DFT results

compound	space group	method	remark	RbScC2O6–RbScC2S6 mixing energy (R-3 endmembers as reference) [meV per atom]
ScRbC2S4O2	P-1	PBEsol	doubtful: the cell and its end members may not have kept one structure	10.86